First-principles data

monoclinic zirconia, (Cl_O–Vac_O) defect complex, charge -1, on the O site with 3 Zr at 2.05 to 2.16 Å, atom: Zr with 5 O at 2.13 to 2.34 Å and 1 Cl at 2.43 Å, 2.1 Å from the defect | r²SCAN ΔSCF (remark: such values missed their lab check, which had only other elements; less sure, as charge may have moved towards the hole) | Zr 3d binding energy shift with respect to the pristine bulk: -2.85 eV | final-state contribution to the Zr 3d core-level shift relative to the perfect crystal: -1.32 eV